We ran r2SCAN meta-GGA on a neutral Pd vacancy (site 1 of 2) in Ba8Pt2Pd3 in C2/m, No. 12 (26 atoms per supercell, pure elements as reference) and found that its defect formation energy is 0.66 eV. When Ba2CPNBr2 in Cm, No. 8 is calculated with PET-MAD-S 1.6 (machine-learned potential) (remark: doubtful: it relaxed to a cell whose proportions differ from the given one's by over 8%), the bulk modulus is 26 GPa. When a Sc substitutional on Zr (site 1 of 2) in Ti2Zr2MoC5 in R3m, No. 160 (sublattice concentration 1/8) is calculated with r2SCAN meta-GGA, the lattice constant a is 3.167 Å, the lattice constant c is 38.88 Å, the mean distance from the doped site to its 6 nearest neighbours is 2.299 Å and the change in volume per atom is -0.363 %. When a neutral P vacancy in YbNi4P2 in P42/mnm, No. 136 (28 atoms per supercell, pure elements as reference) is calculated with r2SCAN meta-GGA, the defect formation energy is 3.43 eV. When Ba3Sr3Ca8 in P-1, No. 2 is calculated with OFR2, the density of states within about 0.4 eV of the Fermi level is 1.349 states/eV per atom. When a neutral Ba vacancy (next to 12 Ba and 2 Mg) in Ba8Mg in I4/mmm, No. 139 (27-atom cell, Mg-rich growth conditions) is calculated with r2SCAN meta-GGA, the defect formation energy is 1.13 eV. We ran AM05 on Li5CaZn5Sn in Cm and found that its density of states within about 0.4 eV of the Fermi level is 0.351 states/eV per atom. When Ta7V6 (10-11) in R-3m, No. 166 (d_slab = 4.3 Å) is calculated with r2SCAN+rVV10, the calculated band gap is 0.00 eV.